{"formula": "HfSnSSe3", "case": "sheet", "xc": "GGA-PBEsol", "⟨d_NN⟩ [angstrom]": 2.610, "thickness excluding van der Waals radii [angstrom]": 3.166, "length of lattice vector a [angstrom]": 3.682, "b-axis length [angstrom]": 6.592, "⟨d⟩ from the Hf site to its 6 NNs [angstrom]": 2.634}